Computed values

Formula & Space group & System & Method & Remark & Result \\
\hline
SiF(ads) on Ir(111) & - & in-plane cell area 1.03 nm² & rev-vdW-DF2 & the surface itself rearranges & work function (11.6 per nm²) 5.99 eV; mean Bader charge per adsorbate (11.6 per nm²) 1.05 e \\
Os & P63/mmc & free-standing (11-20) nanofilm (thickness 0.69 nm), 5 ML thick & RPBE on rescaled r2SCAN geometries & this method missed its lab check on elements' work functions & work function 4.65 eV \\
CH(ads) on Mo(321) & - & in-plane cell area 1.11 nm² & rev-vdW-DF2 & - & work function (7.2 per nm²) 4.11 eV; mean Bader charge per adsorbate (7.2 per nm²) -0.98 e \\
Cu & Fm-3m & free-standing (111) nanofilm (thickness 0.62 nm), 3-atomic-layer slab, ordered H adsorption on the top side at a coverage of 9 × 10¹⁴ atoms/cm² & DFT (r2SCAN) & this method missed its lab check on elements' work functions & work function (mean of the top and bottom faces) 4.83 eV \\